{"compound": "Ba-substituted polar orthorhombic ZrO2 with Ba on 3.12% of cation sites and 1.56% of the O sites vacant to compensate it", "system": "biaxially strained (0%) (001) film, one Zr31BaO63 special quasi-random supercell, monodomain state, direction 1 the long axis and direction 3 the polar axis, with P measured from fluorite", "method": "DFT (LDA)", "remark": "not checked against measurements", "piezoelectric stress coefficient e33 [C/m2]": -1.81, "piezoelectric stress coefficient e31 [C/m2]": -1.16, "piezoelectric stress coefficient e32 [C/m2]": -1.91, "piezoelectric stress coefficient e15 [C/m2]": -0.17, "piezoelectric stress coefficient e24 [C/m2]": 0.69}